Simulation summary

Crystal, Symmetry, System, Functional, Volume [Å³ per atom]
N3NbTaV, P-6, "(11-20) biaxial strain, ε = +3%", PET-OMat-S (machine-learned potential), 11.3
CoNi4Si10, R-3m, under 3 GPa pressure, SevenNet-l3i5 (machine-learned potential), 13.0